Calculations on Nb$_4$AlC$_3$ MAX phase (r2SCAN lattice parameters and atomic positions) with DFT-HSE06 yield a product of bulk resistivity and electron mean free path for current along a, with constant mean free path of 18.9 ×10⁻¹⁶ Ω m², a c-axis ρ₀λ figure of merit in the constant-mean-free-path approximation of 40.6 ×10⁻¹⁶ Ω m² and a ratio λ/⟨σ⟩ of mean free path to direction-averaged conductivity (constant λ) of 23.0 ×10⁻¹⁶ Ω m².